{"formula": "an intermediate of the gas-phase ligand exchange TiCpCl3 + BH3 → TiHCpCl2 + BH2Cl", "case": "singlet, with both the old and the new bonds", "xc": "ωB97X-D3(BJ)", "distance between the B and Cl atoms that become bonded in the reaction [Å]": 1.91, "bond order (Mayer) of the B–Cl bond formed on going from reactants to products": 0.74}
{"formula": "Si(001)-(2×1) with all other surface sites capped by Br", "case": "reaction AsH3(g) → AsH2* + H* (dissociative adsorption) at the two atoms of one dimer (bare Si and bare Si), 2.36 nm² cell", "xc": "RPBE//r2SCAN+rVV10", "remark": "r2SCAN+rVV10 missed its lab check on barriers", "activation energy from the adsorbed state [eV]": 0.48, "ΔETS with reactants at infinite separation as reference [eV]": 0.07, "activation energy for the back reaction [eV]": 1.86}